Relaxed structures from a DFT study of F on O's site next to Sc on Hf's site in HfO2 (Pca21); on the O site with 3 Hf at a mean 2.10 Å

They can include metastable forms, forms that only their symmetry keeps from distorting, and reference structures, such as a clean host or a free molecule. Many lattices were held, and may come from another functional. Learned potentials proposed many of the starting structures, and made any amorphous part.

A supercell with the defect (1 F, 47 Hf, 95 O and 1 Sc atoms, charge -1, net moment 1 μB), relaxed in HSE06:
144
Lattice="-5.2461 -10.0602 5.0588 -5.2461 5.0301 -10.1176 5.2461 -5.0301 -10.1176" pbc="T T T"
Hf -0.177 -1.184 -17.699
O -1.387 -4.832 -16.443
O -1.418 0.177 -16.441
O -0.702 -2.169 -15.887
Hf -2.449 -6.202 -15.181
Hf 0.177 -3.861 -15.175
Hf -2.46 -1.2 -15.175
O -3.831 -5.263 -13.889
O -1.219 -4.841 -13.922
O -3.829 -0.163 -13.924
O -1.209 0.191 -13.912
O -4.551 -7.905 -13.351
O -1.918 -7.204 -13.358
O 0.708 -2.853 -13.364
O -1.912 -2.162 -13.36
O -4.518 -2.872 -13.32
Hf -2.804 -8.887 -12.646
Hf -5.428 -6.202 -12.641
Hf -0.182 -6.193 -12.647
Hf 2.456 -3.854 -12.65
Hf -2.818 -3.844 -12.642
Hf -0.169 -1.159 -12.647
Hf -2.798 1.176 -12.64
O -4.035 -10.25 -11.379
O -1.412 -9.872 -11.386
O -4.04 -5.219 -11.373
O 1.22 -5.21 -11.395
O -1.405 -4.837 -11.392
O 3.844 -4.833 -11.381
O -4.022 -0.192 -11.399
O -1.403 0.199 -11.384
O -3.329 -7.89 -10.836
O -5.959 -7.213 -10.83
O -0.703 -7.19 -10.833
O -3.311 -2.873 -10.808
O 1.921 -2.849 -10.845
O -5.959 -2.18 -10.833
O -0.702 -2.155 -10.84
O -3.327 2.166 -10.828
Hf -2.447 -11.233 -10.108
Hf -5.073 -8.89 -10.107
Hf 0.172 -8.888 -10.114
Hf -2.458 -6.199 -10.127
Hf 2.814 -6.206 -10.119
Hf -5.075 -3.842 -10.111
Hf 0.18 -3.833 -10.144
Hf -2.454 -1.167 -10.122
Hf -5.077 1.151 -10.126
O -1.21 -9.868 -8.861
O 1.403 -5.216 -8.876
O -6.455 -4.844 -8.851
O -1.212 -4.819 -8.879
O 4.029 -4.849 -8.853
O -3.84 -0.192 -8.86
O -1.215 0.186 -8.856
O -3.829 -10.244 -8.848
O -3.826 -5.221 -8.847
O -6.458 0.182 -8.849
O -1.91 -12.233 -8.314
O -4.535 -7.886 -8.301
O 0.71 -7.879 -8.325
O -7.16 -7.196 -8.298
O -1.903 -7.191 -8.328
O 3.328 -7.2 -8.303
O -4.537 -2.864 -8.292
O 0.701 -2.871 -8.312
O -7.161 -2.171 -8.298
O -1.924 -2.169 -8.3
O -4.542 2.159 -8.301
Hf -0.145 -6.157 -7.691
Hf -0.168 -11.218 -7.568
Hf -2.778 -8.877 -7.571
Hf 2.433 -8.889 -7.564
Hf -5.407 -6.196 -7.579
Hf -8.044 -3.858 -7.581
Hf -2.799 -3.865 -7.568
Hf 2.45 -3.856 -7.576
Hf -5.419 -1.171 -7.584
Hf -0.183 -1.187 -7.578
Hf -2.797 1.168 -7.586
O -1.426 -9.922 -6.352
O 1.268 -10.305 -6.333
O -4.036 -10.229 -6.322
O 1.201 -5.261 -6.349
O -9.276 -5.226 -6.323
O -4.044 -5.189 -6.328
O -1.386 -4.927 -6.336
O -6.658 -4.846 -6.324
O -4.021 -0.194 -6.329
O -1.403 0.182 -6.324
F -0.721 -7.365 -5.975
O -0.696 -12.239 -5.764
O -3.284 -7.879 -5.761
O 1.913 -7.89 -5.787
O -5.941 -7.194 -5.769
O -8.559 -2.888 -5.753
O -3.32 -2.869 -5.761
O 1.906 -2.881 -5.778
O -5.949 -2.167 -5.78
O -0.72 -2.203 -5.777
O -3.324 2.169 -5.78
Hf 0.176 -13.921 -5.05
Hf -2.437 -11.217 -5.055
Hf -7.699 -6.206 -5.055
Hf -5.083 -3.857 -5.056
Sc 0.253 -8.986 -4.978
Hf -5.061 -8.878 -5.049
Hf -2.435 -6.178 -4.955
Hf 0.154 -3.92 -5.046
Hf -2.441 -1.178 -5.045
O -3.847 -10.259 -3.794
O -1.236 -9.889 -3.778
O -9.088 -5.232 -3.792
O -3.873 -5.218 -3.788
O -6.472 -4.842 -3.795
O -3.843 -0.174 -3.806
O -1.208 0.2 -3.799
O -1.314 -4.662 -3.73
O -4.551 -2.848 -3.253
O -1.92 -12.244 -3.241
O -4.542 -7.896 -3.239
O -7.165 -7.203 -3.247
O -1.949 -7.191 -3.214
O 0.706 -2.849 -3.246
O -1.955 -2.098 -3.198
Hf -0.198 -6.192 -2.597
Hf -2.793 -8.913 -2.519
Hf -5.425 -6.205 -2.526
Hf -2.816 -3.831 -2.51
Hf -0.174 -1.176 -2.527
O -4.034 -10.258 -1.263
O -1.415 -9.888 -1.253
O -4.035 -5.216 -1.266
O -1.41 -4.838 -1.247
O -3.329 -7.897 -0.707
O -5.951 -7.2 -0.718
O -3.333 -2.852 -0.7
O -0.699 -2.171 -0.71
Hf -2.455 -11.252 0.013
Hf -5.066 -8.88 0.008
Hf -2.438 -6.206 0.002
O -3.835 -10.247 1.264
O -3.842 -5.212 1.259
O -4.538 -7.891 1.825
